Simulation summary

SrGaAlS$_{4}$ [P4/nbm], Si at the Ga position by r²SCAN with HSE06 band edges (remark: further charges may be stable) -> number of unpaired electrons in the +1 charge state 0.00, number of unpaired electrons in the 0 charge state 1
AuAsO$_{4}$ [C2/c], interstitial O by r²SCAN with HSE06 band edges (remark: further charges may be stable) -> number of unpaired electrons in the +1 charge state 1, number of unpaired electrons in the 0 charge state 0.00, number of unpaired electrons in the -1 charge state 1
Pr$_{5}$Si$_{2}$O$_{8}$(SeO$_{3}$)$_{3}$F [P-1], H interstitial by r²SCAN with HSE06 band edges -> number of unpaired electrons in the +1 charge state 0.00, number of unpaired electrons in the 0 charge state 1, number of unpaired electrons in the -1 charge state 0.00
MgCd$_{7}$Te$_{8}$ [F-43m], vacancy on the Cd sublattice, 4b (0.5, 0.5, 0.5) by r²SCAN+rVV10 with HSE06 band edges (remark: further charges may be stable) -> number of unpaired electrons in the +2 charge state 0.00, number of unpaired electrons in the -1 charge state 1, number of unpaired electrons in the -2 charge state 0.00